crystal & symmetry & case & experiment & method & remark & result \\
\hline
YTlBr$_{4}$ & Cmmm & - & - & DFT-PBEsol & - & lattice parameter a 10.20 Å; lattice parameter b 10.46 Å; c lattice constant 4.226 Å; volumetric mass density 4.512 g cm⁻³; average nearest-neighbor distance 2.832 Å; smallest interatomic separation 2.719 Å \\
CsCl-type MnZn & - & neutral Zn monovacancy, 32 atoms/cell & - & DFT-PBE & - & average outward relaxation of the first-neighbor shell around the defect -0.123 Å; maximum change in position of a host atom 0.123 Å \\
(11$\bar{2}$0) CdZnO$_{2}$ surface & R3m & 10.0 Å slab & - & DFT (LDA) & - & computed minimum direct energy gap 0.656 eV \\
(010) orthorhombic MgSiN$_{2}$ surface & Pna2$_{1}$ & 6.5 Å slab & - & DFT-PBE & - & CBM depth below vacuum 2.78 eV \\
YAlSc$_{4}$In$_{2}$N$_{8}$ & C2/m & - & - & TPSS & doubtful: it includes the strain energy of another functional's geometry & energy of mixing ΔE$_{mix}$ (reference states: YSc$_{2}$InN$_{4}$ and AlSc$_{2}$InN$_{4}$, both in space group P2/m) 29.03 meV per atom \\
WMoS$_{3}$Se & - & Mo-site Sc in a sheet, Sc doping level: 25% & - & WC & doubtful & work function φ 5.78 eV \\
ZrO2 & Pca21 & neutral O vacancy (4-fold site), 24-atom cell & ZrO2 (phase not stated): band gap = 5.8 eV (gate oxide) & DFT-r2SCAN & - & computed largest gap near E$_{F}$ 2.515 eV; computed energy gap between occupied and unoccupied states 1.366 eV \\
WGeSi & Cmcm & - & - & MACE-MPA-0 (machine-learned potential) & - & mean atomic volume 14.4 A^3/atom \\
(010) Ge$_{2}$STe surface & Cm & 9.9 Å slab & - & HSE06@PBE & - & computed electronic band gap 0.95 eV \\
orthorhombic tridymite (SiO$_{2}$) & C222$_{1}$ & (110)-oriented surface, 4.4 Å slab & SiO2 (amorphous): mean surface energy = 0.259 J/m² (296 K, surface enthalpy, dried precipitated silica gel, heat of solution calorimetry) & non-SCC DFTB (tight binding) & - & specific surface energy 0.71 J/m2 \\
KNi2Se2 & I4/mmm & (100) surface, 5.8 Å film & - & DFT-PBEsol & - & work function φ 3.79 eV \\
(11$\bar{2}$0) SnPb$_{2}$SeTe$_{2}$ surface & P$\bar{3}$m1 & 8.9 Å slab & - & WC & - & CBM depth below vacuum 3.74 eV \\
SnPtS$_{4}$ & P3m1 & Sn-site In (site 1 of 2), substitution level 1/6 & - & DFT (LDA) & doubtful: it includes the strain energy of another functional's geometry & substitutional energy 0.35 eV \\
SnSi5C3Ge3 & P3m1 & - & - & GFN1-xTB (tight binding) & - & DOS within ~0.4 eV of E$_{F}$ 0.105 states/eV per atom \\
CsK$_{3}$Se$_{6}$ & Cm & - & - & PET-MAD-S 1.6 (machine-learned potential) & - & mean atomic volume 33.1 A^3/atom \\
NbWO$_{4}$ & - & (100) thin film, ~10 Å slab cut parallel to {110} of the tetragonal parent structure, with S occupying the outermost O sites & - & DFT-PBEsol & - & work function φ 4.87 eV \\